Calculations on Va_Pd⁰ in Pd2 Sc1 Ti1 (space group P4/mmm) (32-atom host supercell, chemical potentials taken from the elemental phases) with hybrid DFT (HSE06) (remark: doubtful: it includes the strain energy of another functional's geometry) yield a formation energy of 2.36 eV.

Calculations on a neutral Cr vacancy in MoCr4 (space group I4/m) (25-atom cell, Mo-rich) with BEEF-vdW (remark: doubtful: it includes the strain energy of another functional's geometry) yield a formation energy of 2.65 eV.

Calculations on P_Al⁰ (site 1 of 2) in Al2 B1 In1 P4 (space group R3m) (32-atom host supercell, chemical potentials taken from the elemental phases) with MACE-MPA-0 (machine-learned potential) yield a formation energy of 2.27 eV.

Calculations on a neutral Zr-on-Hf antisite in Al4Hf2ZrC6 (space group R-3m) (52-atom cell, from the pure elements) with PET-OMAD-S (machine-learned potential) yield a formation energy of 0.13 eV.

With DFT-PBEsol, we obtain for Va_Cu⁰ in Al4 Cu1 Ru3 (space group Pmmm) (32-atom host supercell, chemical potentials taken from the elemental phases) a formation energy of 1.11 eV.

With r2SCAN+rVV10, we obtain for He_i⁰ in As1 Cd3 I3 (space group Pm) (28-atom host supercell, chemical potentials taken from the elemental phases) (remark: doubtful: it includes the strain energy of another functional's geometry) a formation energy of 0.11 eV.

Calculations on Ta_i⁰ in Ru1 Se8 Ta3 (space group Cm) (24-atom host supercell, chemical potentials taken from the elemental phases) with optB88-vdW (remark: doubtful: it includes the strain energy of another functional's geometry) yield a formation energy of 0.63 eV.

Calculations on a neutral Al vacancy in MoCo2Al (space group P4/mmm) (32-atom cell, from the pure elements) with DFT-PBEsol yield a formation energy of 3.29 eV.

Calculations on P_i⁰ in Al1 Ga2 N1 P2 (space group Cm) (36-atom host supercell, chemical potentials taken from the elemental phases) with hybrid DFT (HSE06) (remark: doubtful: it includes the strain energy of another functional's geometry) yield a formation energy of -1.68 eV.

Calculations on C_i⁰ in Ir1 Rh2 V1 (space group P4/mmm) (32-atom host supercell, chemical potentials taken from the elemental phases) with SCAN (remark: doubtful: it includes the strain energy of another functional's geometry) yield a formation energy of 1.32 eV.

With DFT-PBEsol, we obtain for a neutral Pd vacancy (13-fold site) in MgPd5Zn2 (space group I4/mmm) (32-atom cell, from the pure elements) a formation energy of 1.60 eV.

Calculations on a neutral K interstitial in K2MgCoH6 (space group P-3) (30-atom cell, from the pure elements) with hybrid DFT (HSE06) (remark: doubtful: it includes the strain energy of another functional's geometry) yield a formation energy of 0.63 eV.